DFT results

Calculations on a single Al adatom on Si(100)-(2×1), with one H on each dimer atom with r2SCAN+rVV10 (remark: this method missed its lab check on barriers; may depend on the cell and k-mesh) yield a lowest hopping diffusion barrier of 0.087 eV.

Calculations on a Ti monomer on bare GaN(10-10) with rev-vdW-DF2 (remark: the same calculation in r2SCAN+rVV10 missed its lab check on barriers; the adatom is metastable, as it's lower once it enters or rearranges the surface; assumes that the spin changes freely along the path) yield a lowest hopping diffusion barrier of 1.007 eV and an activation energy for adatom hopping in the second easiest direction of 3.265 eV.

Calculations on a single Cl adatom on monolayer MoS2 with PBEsol (remark: the same calculation in r2SCAN+rVV10 missed its lab check on barriers) yield a lowest hopping diffusion barrier of 0.260 eV.

Calculations on a single Mo adatom on Cu(100) with Pb in a quarter of its top layer with PBEsol (remark: not checked against measurements; the adatom is metastable, as it's lower once it enters or rearranges the surface; it may sink or react before it hops; functionals disagree on its spin; the added element's arrangement is assumed) yield a lowest hopping diffusion barrier of 0.541 eV.

With PBEsol, we obtain for a single Pt atom adsorbed on the pristine β-Si$_3$N$_4$(0001) surface (remark: the same calculation in r2SCAN+rVV10 missed its lab check on barriers; the surface is metastable, as it has a lower form) a lowest hopping diffusion barrier of 2.505 eV.

Calculations on Ru_1 on Os(0001) with r2SCAN+rVV10 (remark: this method missed its lab check on barriers; functionals disagree on its spin) yield a lowest hopping diffusion barrier of 0.482 eV.

With r2SCAN+rVV10, we obtain for a single Pd adatom on a pseudomorphic Pd bilayer on the Ru(0001) surface (remark: not checked against measurements; the added element's arrangement is assumed) a lowest hopping diffusion barrier of 0.111 eV.

Calculations on Mo_1 on W(100) with PBEsol (remark: the same calculation in r2SCAN+rVV10 missed its lab check on barriers) yield a lowest hopping diffusion barrier of 1.863 eV, an activation energy for adatom hopping in the second easiest direction of 2.452 eV and an exchange-mechanism migration barrier of the adatom at the surface of 2.071 eV.

With r2SCAN+rVV10, we obtain for a single Mg adatom on bare tetragonal W2N(001), of the β-Mo2N type (remark: this method missed its lab check on barriers; the program warned about an electronic state; the slab's magnetism may be an artefact; the surface is metastable, as it has a lower form) a lowest hopping diffusion barrier of 0.570 eV.

Calculations on a single Si adatom on TiN(111), with a full layer of NH in the places of the next N with RPBE (remark: the same calculation in r2SCAN+rVV10 missed its lab check on barriers; an idealized termination) yield a lowest hopping diffusion barrier of 0.745 eV.

With RPBE, we obtain for a single Co adatom on Co(0001) with Bi in a quarter of its top layer (remark: not checked against measurements; the adatom is metastable, as it's lower once it enters or rearranges the surface; the added element's arrangement is assumed) a lowest hopping diffusion barrier of 0.605 eV and an exchange-mechanism migration barrier of the adatom at the surface of 0.551 eV.

With RPBE, we obtain for a single Mo adatom on Rh(111) under 1.5% of biaxial compression (remark: not checked against measurements) a lowest hopping diffusion barrier of 0.394 eV.

Calculations on a single copper adatom on Mo(110) whose surface layer is a quarter Ga with PBEsol (remark: not checked against measurements; the added element's arrangement is assumed) yield a lowest hopping diffusion barrier of 0.463 eV and an exchange-mechanism migration barrier of the adatom at the surface of 0.908 eV.

Calculations on a single Rh adatom on bare C54-TiSi2(001) with r2SCAN+rVV10 (remark: this method missed its lab check on barriers; the adatom is metastable, as it's lower once it enters or rearranges the surface; it may sink or react before it hops; the thin slab distorts; the surface is metastable, as it has a lower form) yield a lowest hopping diffusion barrier of 0.577 eV and an activation energy for adatom hopping in the second easiest direction of 0.610 eV.

With RPBE, we obtain for Ti_1 on Ta(110) (remark: the same calculation in r2SCAN+rVV10 missed its lab check on barriers; functionals disagree on its spin) a lowest hopping diffusion barrier of 0.246 eV.

With PBEsol, we obtain for a single O adatom on one-layer WSe$_2$ (remark: the same calculation in r2SCAN+rVV10 missed its lab check on barriers; the saddle lies beneath the surface) a lowest hopping diffusion barrier of 2.153 eV.